iron cobalt lead carbide Fe3Co3Pb2C2 (P-4m2, tetragonal) / DFT-r2SCAN / density of states within about 0.2 eV of the Fermi level: 0.586 states/eV per atom / spin polarisation near the Fermi level: -35.16 % / largest spin moment on one atom: 2.188 μB